Calculated properties

[Ge(C<sub>3</sub>H<sub>2</sub>O<sub>4</sub>)<sub>2</sub>(OH)<sub>2</sub>]2- in aqueous media, octahedral, singlet, ligand bound by 4 carboxyl O; ligand, in any protonation state: malonate | B3LYP-D4/C-PCM with 12 explicit outer waters | avg. d(Ge–O_carboxyl) 1.933 Å | mean Ge–O(hydroxido) bond length 1.845 Å | number of H-bonds donated to outer-shell waters 1 | hydrogen-bond number N<sub>HB</sub> (donor: outer waters, acceptor: solute) 9